First-principles data

dissociation step *CH2CCH → *CH2C + *CH on the (0001) facet of Ru by rev-vdW-DF2 → r‡(C–C), breaking bond 2.04 Å, ν‡ (magnitude of the imaginary frequency, fixed slab) 286 1/cm, net adsorbate charge at the transition state from Bader analysis -0.79 e, zero-point energy correction to the forward activation energy -0.04 eV
c-BN, F at the N position (F_N), charge +1, 1 unpaired electron by HSE06 (remark: from a small supercell, whose images affect the defect strongly; rough, as an atom is too loosely held to be harmonic; rough, as its distortion may be an artifact of one k-point) → smallest eigenvalue of the on-site force-constant matrix of F 4.6 eV/Å², middle eigenvalue of the on-site force-constant matrix of F 4.9 eV/Å², on-site spring constant k_max of fluorine in the direction of greatest stiffness 6.9 eV/Å²
amorphous InGaZnO4, O atom (bonded to 2 In and 2 Ga at 1.88 to 2.63 Å), defect-free, quenched sample 7 by LAK on r2SCAN geometries (remark: such values missed their lab check; a learned potential made the glass) → C_Q (e²qQ/h) of ¹⁷O -2.82 MHz
pristine Si(100) in the p(2×2) asymmetric-dimer structure, one impact of a neutral 50 eV Ar atom, incident along the normal, aimed at a point 0.1 Å from the middle of the widest gap between the top atoms, on a line that passes 2.00 Å from Si 1.4 Å below the top and 0.10 Å from Si 2.7 Å below the top, slab at 0 K, depths below the host's highest atom, negative above it by r2SCAN molecular dynamics (remark: one trajectory, not a mean) → ΔE_pot at 26.6 fs 24.20 eV, ΔE_pot at 29.8 fs 15.35 eV, ΔE_pot at 177.4 fs 14.43 eV, ΔE_pot at 345.4 fs 12.62 eV, ΔE_pot at 495.4 fs 11.12 eV, ΔE_pot at 609.4 fs 10.42 eV
α-cristobalite SiO2(101) with 4.9 single silanols per nm², etch step (*O)3SiBr + H2O(g) → (*O)2SiBr(OH) + *OH (H2O breaking the Si-O back bond), 1.63 nm² cell by r2SCAN+rVV10 (remark: not checked against measurements) → pre-reaction adsorption energy (negative = favorable) -0.65 eV, product energy minus the sum of the isolated reactant energies 0.93 eV, reaction energy from separated reactants to product at the most favorable site found -0.19 eV
amorphous Si3N4 with 4.3 NH2 and 4.3 NH per nm², reaction N-H* + MoCl5 → N-MoCl4* + HCl at a full inhibitor layer of butylamine (bound by BuNH2 → C4H11N*; 1.7 per nm²), 1.16 nm² cell by rev-vdW-DF2//r2SCAN+rVV10 (remark: not checked against measurements; its edge-sharing tetrahedra may be unusually reactive; one patch of a glass that a learned potential made; the slab has a lower form) → reaction energy from the separated reactants to the adsorbed products -1.69 eV
gaseous TaOF, name: fluorooxotantalum by binary-encounter-Bethe (BEB) theory on Hartree-Fock orbitals with an ωB97M-V threshold (remark: not checked against measurements; Hartree-Fock's electronic state may differ from DFT's; spin-contaminated) → ⟨σ_ion v⟩ for Maxwellian electrons at kT_e = 2 eV 4.2e-16 m³/s, ⟨σ_ion v⟩ for Maxwellian electrons at kT_e = 3 eV 2.4e-15 m³/s, ⟨σ_ion v⟩ for Maxwellian electrons at kT_e = 5 eV 1.2e-14 m³/s, ⟨σ_ion v⟩ for Maxwellian electrons at kT_e = 10 eV 5.2e-14 m³/s
Cu5As2 in Ibam, orthorhombic, r2SCAN structure, axes c < a < b by PBEsol + Boltzmann transport with a constant mean free path (remark: not checked against measurements) → Δρ⊥/ρ0 (orbital, averaged over three axes, Bλ = 100 T·nm) 3.0 %, Δρ⊥/ρ0 (orbital, averaged over three axes, Bλ = 1000 T·nm) 67 %, three-axis-averaged longitudinal orbital magnetoresistance at Bλ = 100 T·nm 2.4 %, three-axis-averaged longitudinal orbital magnetoresistance at Bλ = 1000 T·nm 40 %